Computed values

crystal; space group; case; expt.; theory; remark; result
Ga₂Al₄N₅P; P3m1; +1.5% (112̄0) biaxial strain; -; r2SCAN meta-GGA; -; "electronic density of states near the Fermi level (within about 0.4 eV) 0.046 states/eV per atom; strain energy per atom 5.955 meV atom⁻¹; direction-averaged in-plane stress σip (positive for tension) 5.236 GPa"
LiNi₂AsP; Cmcm; -; -; r2SCAN meta-GGA; -; "electronic density of states near the Fermi level (within about 0.4 eV) 0.520 states/eV per atom; isotropic shear modulus μ (Hill approximation) 31.41 GPa; isotropic Young's modulus in the Voigt–Reuss–Hill (VRH) scheme 85.81 GPa; highest Γ-point phonon frequency of the simulation cell 387.1 cm-1; mixing enthalpy with respect to I4/mmm LiNi₂P₂ and I4/mmm LiNi₂As₂ 7.919 meV atom⁻¹; Poisson's ratio νH in the Hill approximation 0.366"
NbPtPd₄; P2/m; -; -; r2SCAN meta-GGA; -; electronic density of states near the Fermi level (within about 0.4 eV) 0.647 states/eV per atom
CaMgScAg₃; I4/mmm; -; -; HSE12s; -; "electronic density of states near the Fermi level (within about 0.4 eV) 0.485 states/eV per atom; mixing enthalpy with respect to P4/mmm Ca₂ScAg₃ and P4/mmm Mg₂ScAg₃ 13.64 meV atom⁻¹"
Zr₄Co₄ZnAg; C2/m; -; -; r2SCAN meta-GGA; doubtful: the cells may be in different spin or electronic states, so their differences needn't come from the stated change; "electronic density of states near the Fermi level (within about 0.4 eV) 0.876 states/eV per atom; highest Γ-point phonon frequency of the simulation cell 258.5 cm-1; mixing enthalpy with respect to Immm Zr₂Co₂Ag and Immm Zr₂Co₂Zn 19.95 meV atom⁻¹"
Y2ZrScSn4; Cm; -; -; HSE03; -; "electronic density of states near the Fermi level (within about 0.4 eV) 0.419 states/eV per atom; highest Γ-point phonon frequency of the simulation cell 208.3 cm-1; mixing enthalpy with respect to Amm2 YScSn₂ and Amm2 YZrSn₂ -3.270 meV atom⁻¹"
ZrVS₄; P2/m; -; -; rVV10; -; "electronic density of states near the Fermi level (within about 0.4 eV) 0.529 states/eV per atom; spin polarization around the Fermi energy 78.45 %; highest Γ-point phonon frequency of the simulation cell 334.1 cm-1; highest spin moment of any atom 1.028 Bohr magnetons"
V₃ReW₂P₆; P3̄1m; -; -; DFT-LDA; -; electronic density of states near the Fermi level (within about 0.4 eV) 0.461 states/eV per atom
LiCu₂Ni; P4/mmm; -; -; DFT (PBEsol); -; "electronic density of states near the Fermi level (within about 0.4 eV) 0.534 states/eV per atom; highest Γ-point phonon frequency of the simulation cell 463.4 cm-1; mixing enthalpy with respect to Pm3̄m LiCu₃ and Pm3̄m LiNi₃ -3.956 meV atom⁻¹"
FeNiAs; P-62m; -; -; HSE06 hybrid DFT; not the ground state; "electronic density of states near the Fermi level (within about 0.4 eV) 0.204 states/eV per atom; spin polarization around the Fermi energy 26.34 %; highest spin moment of any atom 3.378 Bohr magnetons"
LaAgAuSi₂; F222; -; -; r2SCAN meta-GGA; -; "electronic density of states near the Fermi level (within about 0.4 eV) 0.245 states/eV per atom; highest Γ-point phonon frequency of the simulation cell 421.2 cm-1; mixing enthalpy with respect to I4/mmm LaAg₂Si₂ and I4/mmm LaAu₂Si₂ -13.90 meV atom⁻¹"
Y₄MnFeZn₂C₂; I4/mmm; -; -; DFT (PBEsol); -; "electronic density of states near the Fermi level (within about 0.4 eV) 0.621 states/eV per atom; spin polarization around the Fermi energy -16.25 %; isotropic shear modulus μ (Hill approximation) 65.14 GPa; isotropic Young's modulus in the Voigt–Reuss–Hill (VRH) scheme 161.1 GPa; highest Γ-point phonon frequency of the simulation cell 801.0 cm-1; highest spin moment of any atom 0.788 Bohr magnetons"
Ta₃ZrTi₂N₆; P4/mmm; -; -; HSE06 hybrid DFT; -; electronic density of states near the Fermi level (within about 0.4 eV) 0.347 states/eV per atom
TaAu₄; C2/m; -; -; WC; -; electronic density of states near the Fermi level (within about 0.4 eV) 0.650 states/eV per atom
TiCoAl2; Cmmm; -; -; DFT (PBEsol); doubtful: it relaxed to a cell whose proportions differ from the given one's by over 8%; electronic density of states near the Fermi level (within about 0.4 eV) 0.753 states/eV per atom
CoPdNi₄; P2/m; -; -; r2SCAN meta-GGA; doubtful: the cells may be in different spin or electronic states, so their differences needn't come from the stated change; "electronic density of states near the Fermi level (within about 0.4 eV) 1.076 states/eV per atom; spin polarization around the Fermi energy -75.89 %; highest spin moment of any atom 2.134 Bohr magnetons"
SrCo₂Al₉; P6/mmm; -; -; TM; -; electronic density of states near the Fermi level (within about 0.4 eV) 0.195 states/eV per atom
Fe6Co2NiPd3; C2/m; -; -; DFT-LDA; -; "electronic density of states near the Fermi level (within about 0.4 eV) 1.102 states/eV per atom; spin polarization around the Fermi energy -29.06 %; highest spin moment of any atom 2.600 Bohr magnetons"
V₂AlZn₂; P1; -; -; DFT (PBEsol); -; "electronic density of states near the Fermi level (within about 0.4 eV) 0.772 states/eV per atom; highest Γ-point phonon frequency of the simulation cell 342.9 cm-1"
cobalt digermanide; Cmce; +3% (100) biaxial strain; -; DFT (PBEsol); -; "electronic density of states near the Fermi level (within about 0.4 eV) 0.492 states/eV per atom; strain energy per atom 19.71 meV atom⁻¹; direction-averaged in-plane stress σip (positive for tension) 7.151 GPa"
YNi₂SiP; Fmm2; -; -; rMS-RPBEl; -; electronic density of states near the Fermi level (within about 0.4 eV) 0.471 states/eV per atom
K₂AuCl₄; P4/mmm; -; -; r2SCAN meta-GGA; doubtful: a missing or small moment may come from starting with too little spin, or none; electronic density of states near the Fermi level (within about 0.4 eV) 0.337 states/eV per atom
ZrTaNb₂Ge₂; P4mm; -; -; r2SCAN+rVV10; -; electronic density of states near the Fermi level (within about 0.4 eV) 0.383 states/eV per atom
titanium tritelluride; P2₁/m; -; -; vdW-DF3-opt2; -; electronic density of states near the Fermi level (within about 0.4 eV) 0.396 states/eV per atom
Ta₄Nb₂V; Cmmm; -; -; LDA+SOC; -; electronic density of states near the Fermi level (within about 0.4 eV) 1.067 states/eV per atom
manganese copper nitride; P4̄m2; -; Mn3CuN (tetragonal, P4/mmm): ordered moment = 1.12 μB (for Mn, Mn III site, approximate); MS1; -; "electronic density of states near the Fermi level (within about 0.4 eV) 0.668 states/eV per atom; highest spin moment of any atom 3.228 Bohr magnetons"
Ba2Br5; Ibam; -0.75% biaxial strain in the (001) plane; -; HSE12s; -; "electronic density of states near the Fermi level (within about 0.4 eV) 0.173 states/eV per atom; strain energy per atom 0.617 meV atom⁻¹; direction-averaged in-plane stress σip (positive for tension) -0.411 GPa"
SrTaP₂O₈; C2/m; -; -; HSE06 hybrid DFT; -; electronic density of states near the Fermi level (within about 0.4 eV) 0.169 states/eV per atom
Ta₂Mo₂Se₅Te₃; P3m1; -; -; r2SCAN+rVV10; -; "electronic density of states near the Fermi level (within about 0.4 eV) 0.284 states/eV per atom; spin polarization around the Fermi energy -2.38 %; highest spin moment of any atom 0.419 Bohr magnetons"
TiSSe; P3m1; -; -; MS-B86bl; -; electronic density of states near the Fermi level (within about 0.4 eV) 0.368 states/eV per atom
RuNi₃Si₈; Pm3̄m; +2.4% (001) biaxial strain; -; r2SCAN meta-GGA; -; "electronic density of states near the Fermi level (within about 0.4 eV) 0.224 states/eV per atom; direction-averaged in-plane stress σip (positive for tension) 4.014 GPa"
Hf₂Mo₃VC₆; P3m1; -; -; BLYP; -; electronic density of states near the Fermi level (within about 0.4 eV) 0.462 states/eV per atom